compound & symmetry & system & method & remark & result \\
\hline
V$_6$Au & #148 & (10-10) surface, 6.4 Å thin film & hybrid DFT (HSE06) & - & computed band gap E$_g$ 0.0 eV \\
Mg$_2$Ta$_2$Ir$_3$ & #166 & point defect Ag$_{Ir}$ (11-fold site), on 1 of 12 sublattice sites & DFT (r2SCAN) & - & cell parameter a 4.435 Å; cell parameter along the c axis 21.95 Å; average bond length at the dopant site (11 nearest neighbors) 2.868 Å; ΔV$_{atom}$/V$_{atom}$ 1.190 % \\
PoSbBr & #156 & freestanding sheet, 1-layer-thick film & HISS+SOC & doubtful & ionisation energy 6.7 eV \\
ordered Sb$_2$Se$_{0.5}$Te$_{2.5}$ & #8 & point defect S$_{Te}$ (site 3 of 5), on 1 of 15 sublattice sites & DFT (LDA) & doubtful: it includes the strain energy of another functional's geometry & ΔE$_{sub}$ -0.2 eV \\
B2 RhAl & Pm-3m & - & SCAN & - & computed band gap E$_g$ 0.0 eV \\
Na$_2$Li$_2$CaBi$_2$ & #166 & (11-20) surface, 4.9 Å thin film & HSE12 & - & EA 2.5 eV \\
wurtzite MgTe & - & point defect Ir$_{Mg}$, doped with 2.78% iridium & DFT (PBEsol) & - & total spin moment per cell 3 Bohr magnetons; maximum local spin moment 1.363 Bohr magnetons \\
LaPd$_3$In$_2$ & #194 & - & optB88-vdW & - & density of states N(E) averaged over approximately E$_F$ ± 0.4 eV 0.529 states/eV per atom \\
Be2ZnCdSTe3 & C2 & - & DFT (r2SCAN) & - & atomic volume 25 Å^3/atom \\
La3Co2Ni4 & C2/m & (010) surface, 7.9 Å film & DFT (PBEsol) & - & E$_{vac}$ − E$_F$ 3.4 eV \\
ordered MgGeP$_{0.5}$Sb$_{0.5}$As & #5 & - & PET-OMat-S (machine-learned potential) & - & Voigt–Reuss–Hill shear modulus 23.96 GPa; VRH-averaged elastic modulus E 61.90 GPa; highest Gamma-point phonon wavenumber of the calculated cell 341.2 1/cm; Mg$_2$Ge$_2$PAs$_3$–Mg$_2$Ge$_2$PSb$_3$ mixing energy (C2 endmembers as reference) 4.883 meV/atom; ν$_H$ 0.292; isotropic aggregate V$_P$ 4.560 km s⁻¹ \\
RbCaBrI$_2$ & #11 & - & MACE-MPA-0 (machine-learned potential) & - & Voigt–Reuss–Hill shear modulus 4.23 GPa; VRH-averaged elastic modulus E 11.01 GPa; ν$_H$ 0.301; isotropic aggregate V$_P$ 2.074 km s⁻¹; transverse elastic wave velocity in the polycrystal 1.106 km s⁻¹; θ$_D$ from elastic constants 104.1 K \\